Calculated properties

a-Nb20.1Ta5.2Ti3.8O70.9 / r2SCAN+rVV10 (remark: a learned potential made the glass; the cells have voids; this method failed its lab check; its conductivities tend to be low) / thermal conductivity (Allen-Feldman, 600 K): 0.883 W m-1 K-1
a-SiCN:H (23 at.% Si, 20 at.% C, 31 at.% N and 26 at.% H, mass density 2.621 g cm⁻³) / r2SCAN+rVV10 (remark: a learned potential made the glass; this method failed its lab check; its conductivities tend to be low) / thermal conductivity (Allen-Feldman, 100 K): 0.442 W m-1 K-1 / thermal conductivity (Allen-Feldman, 150 K): 0.710 W m-1 K-1 / thermal conductivity (Allen-Feldman, 200 K): 0.915 W m-1 K-1 / thermal conductivity (Allen-Feldman, 250 K): 1.07 W m-1 K-1 / thermal conductivity (Allen-Feldman, 400 K): 1.32 W m-1 K-1 / thermal conductivity (Allen-Feldman, 500 K): 1.41 W m-1 K-1
amorphous germanium-tellurium-selenium (16 at.% Ge, 9 at.% Te and 75 at.% Se) / r2SCAN+rVV10 (remark: a learned potential made the glass; its conductivities tend to be high) / Cahill-Pohl lower limit to the thermal conductivity at 300 K: 0.24 W m-1 K-1 / high-temperature minimum thermal conductivity (Cahill model): 0.24 W m-1 K-1 / compressional wave velocity: 2.08 km s⁻¹ / transverse speed of sound: 1.13 km s⁻¹
a-In18Sn11Zn7.1Ga3.1O60.8 / r2SCAN with HSE06's shift (remark: a learned potential made the glass) / refractive index at 633 nm: 2.099
amorphous Fe56Ni27B17 / DFT-r2SCAN (remark: a learned potential made the glass) / specific heat capacity in the harmonic approximation at 500 K: 0.482 J/(g K) / specific heat capacity in the harmonic approximation at 600 K: 0.489 J/(g K)
a-Si25P5.7Mg2.7O66.7 / DFT-r2SCAN (remark: a learned potential made the glass) / DC dielectric constant: 4.169
amorphous germanium-antimony-selenium (38 at.% Ge, 23 at.% Sb and 39 at.% Se) / r2SCAN+rVV10 (remark: a learned potential made the glass; this method failed its lab check; its conductivities tend to be low) / thermal conductivity at 300 K from Allen-Feldman theory: 0.177 W m-1 K-1 / 300 K thermal diffusivity: 0.126 mm²/s
a-Si25.7Na11.9B2O60.4 / r2SCAN+rVV10 (remark: a learned potential made the glass; this method failed its lab check; its conductivities tend to be low) / thermal conductivity at 300 K from Allen-Feldman theory: 0.817 W m-1 K-1 / 300 K thermal diffusivity: 0.426 mm²/s